DFT results

According to MS-PBEl, AlB (R3m) has an electronic DOS in a window of about ±0.2 eV centered on the Fermi energy of 0.193 states/eV per atom and a ⟨v_F⟩ of 11.94 10⁵ m/s. At the r2SCAN meta-GGA level, LiMoOsAl (F-43m) shows an electronic DOS in a window of about ±0.2 eV centered on the Fermi energy of 0.101 states/eV per atom. According to HSE06 hybrid DFT, CuAg2SnSe4 (I-4) has an electronic DOS in a window of about ±0.2 eV centered on the Fermi energy of 0.476 states/eV per atom. According to r2SCAN+D4+SOC, K2AuBr2Cl2 (Cmmm) (-1.5% equibiaxial strain in (001)) has an electronic DOS in a window of about ±0.2 eV centered on the Fermi energy of 0.428 states/eV per atom, an energy relative to the unstrained structure of 1.625 meV/atom and an average in-plane normal stress (+ tensile, − compressive) of -0.604 GPa. At the OFR2 level, rock-salt ZrN (Fm-3m) (+1.6% biaxial strain in the (110) plane) shows an electronic DOS in a window of about ±0.2 eV centered on the Fermi energy of 0.336 states/eV per atom, a ⟨v_F⟩ of 9.903 10⁵ m/s, an energy relative to the unstrained structure of 8.633 meV/atom and an average in-plane normal stress (+ tensile, − compressive) of 7.474 GPa. At the AM05 level, Mo2GaC (P-6m2) shows an electronic DOS in a window of about ±0.2 eV centered on the Fermi energy of 0.572 states/eV per atom and a ⟨v_F⟩ of 3.719 10⁵ m/s. According to HSE06 hybrid DFT, Y3ZnAl3Si2 (P-62m) has an electronic DOS in a window of about ±0.2 eV centered on the Fermi energy of 0.278 states/eV per atom, a G_VRH of 59.46 GPa, a modulus of elasticity (Hill average) of 145.6 GPa, a second-order elastic constant C11 of 150.9 GPa, a second-order elastic constant C12 of 53.72 GPa and a second-order elastic constant C13 of 55.47 GPa. At the WC level, Pt6AuAs (Fm-3m) shows an electronic DOS in a window of about ±0.2 eV centered on the Fermi energy of 0.974 states/eV per atom. At the DFT-LDA level, SrCuBi (I41md) shows an electronic DOS in a window of about ±0.2 eV centered on the Fermi energy of 0.315 states/eV per atom. According to r2SCAN+D3(BJ)+SOC, ZrAuGe2 (P4/nmm) has an electronic DOS in a window of about ±0.2 eV centered on the Fermi energy of 0.411 states/eV per atom. At the rVV10 level, Hf2TiSe3Te3 (P3m1) shows an electronic DOS in a window of about ±0.2 eV centered on the Fermi energy of 0.302 states/eV per atom. According to HSE06 hybrid DFT, MoPt3Al2 (P4/mmm) (on the lattice of MoRh3Al2) has an electronic DOS in a window of about ±0.2 eV centered on the Fermi energy of 0.460 states/eV per atom. According to AM05, NbAu5 (Cmmm) has an electronic DOS in a window of about ±0.2 eV centered on the Fermi energy of 0.865 states/eV per atom. At the DFT (PBEsol) level, Ca2Rh3As (R-3m) (-1% biaxial strain in the (0001) plane) shows an electronic DOS in a window of about ±0.2 eV centered on the Fermi energy of 0.518 states/eV per atom, an energy relative to the unstrained structure of 2.461 meV/atom and an average in-plane normal stress (+ tensile, − compressive) of -2.401 GPa. At the r2SCAN meta-GGA level, Ti2AgAl3 (Cmmm) (-1.5% biaxial strain in the (010) plane) shows an electronic DOS in a window of about ±0.2 eV centered on the Fermi energy of 0.445 states/eV per atom, an energy relative to the unstrained structure of 5.000 meV/atom and an average in-plane normal stress (+ tensile, − compressive) of -3.465 GPa. At the vdW-DF-cx level, MoSnSSe3 (P3m1) shows an electronic DOS in a window of about ±0.2 eV centered on the Fermi energy of 0.382 states/eV per atom. According to r2SCAN meta-GGA, Hf2Pd3Ag (P4mm) (+1% uniaxial strain along [001], other dimensions held) has an electronic DOS in a window of about ±0.2 eV centered on the Fermi energy of 0.344 states/eV per atom, an energy relative to the unstrained structure of 1.410 meV/atom and a uniaxial stress σ (positive in tension) of 2.458 GPa. At the HISS level, HfTa2 (P-62m) shows an electronic DOS in a window of about ±0.2 eV centered on the Fermi energy of 1.069 states/eV per atom. According to HSE06 hybrid DFT, TiNb (I4/mmm) has an electronic DOS in a window of about ±0.2 eV centered on the Fermi energy of 1.315 states/eV per atom. At the r2SCAN+SOC level, AuSnAs (P3m1) shows an electronic DOS in a window of about ±0.2 eV centered on the Fermi energy of 0.447 states/eV per atom. According to HISS, ScAg5 (P4/mmm) has an electronic DOS in a window of about ±0.2 eV centered on the Fermi energy of 0.337 states/eV per atom. According to MS1, Ru2IrNi (Pmm2) has an electronic DOS in a window of about ±0.2 eV centered on the Fermi energy of 1.124 states/eV per atom and a ⟨v_F⟩ of 3.608 10⁵ m/s. At the PBEsol+SOC level, HfPd (P4/nmm) shows an electronic DOS in a window of about ±0.2 eV centered on the Fermi energy of 0.811 states/eV per atom. At the r2SCAN meta-GGA level, Ag2HfAs2 (P-3m1) shows an electronic DOS in a window of about ±0.2 eV centered on the Fermi energy of 0.083 states/eV per atom. According to MS1, TaMoAu2 (Pmmm) has an electronic DOS in a window of about ±0.2 eV centered on the Fermi energy of 0.839 states/eV per atom and a ⟨v_F⟩ of 4.474 10⁵ m/s. At the mBEEF level, ZrTiSi (P-62m) shows an electronic DOS in a window of about ±0.2 eV centered on the Fermi energy of 0.633 states/eV per atom. According to N12, RhTeS2 (C2/m) (+1.6% equibiaxial strain in (001)) has an electronic DOS in a window of about ±0.2 eV centered on the Fermi energy of 0.323 states/eV per atom, a ⟨v_F⟩ of 5.653 10⁵ m/s, an energy relative to the unstrained structure of 5.006 meV/atom and an average in-plane normal stress (+ tensile, − compressive) of 2.571 GPa. According to r2SCAN-L, TiNb2Mn3 (P4/mmm) (uniaxial [100] strain of -1%) has an electronic DOS in a window of about ±0.2 eV centered on the Fermi energy of 0.590 states/eV per atom, a spin polarization ratio near the Fermi energy of -37.46 % and a largest atomic spin magnetic moment of 0.324 μB. According to HSE06 hybrid DFT, MoN (P63/mmc) (-2.4% biaxial strain in the (11-20) plane) has an electronic DOS in a window of about ±0.2 eV centered on the Fermi energy of 0.287 states/eV per atom, an energy relative to the unstrained structure of 31.32 meV/atom and an average in-plane normal stress (+ tensile, − compressive) of -21.48 GPa. According to HSE06 hybrid DFT, Gd2ScInO (P4/mmm) (remark: not the ground state) has an electronic DOS in a window of about ±0.2 eV centered on the Fermi energy of 0.231 states/eV per atom, a spin polarization ratio near the Fermi energy of -4.84 % and a largest atomic spin magnetic moment of 7.103 μB. At the r2SCAN meta-GGA level, CoCu5 (P4/mmm) shows an electronic DOS in a window of about ±0.2 eV centered on the Fermi energy of 0.405 states/eV per atom, a spin polarization ratio near the Fermi energy of -29.77 % and a largest atomic spin magnetic moment of 1.915 μB. At the r2SCAN+D3(BJ) level, V3MoO6 (R3) (remark: doubtful) shows an electronic DOS in a window of about ±0.2 eV centered on the Fermi energy of 0.487 states/eV per atom, a spin polarization ratio near the Fermi energy of 97.28 % and a largest atomic spin magnetic moment of 1.552 μB.